a-InGaZnO (In:Ga:Zn = 3:1:2), In atom (bonded to 6 O at 2.14 to 2.38 Å), quenched sample no. 7, free of defects by HSE06 on r2SCAN geometries (remark: such values missed their lab check, which had only other elements; a learned potential made the glass) -> quadrupole coupling constant C_Q of ¹¹⁵In -139 MHz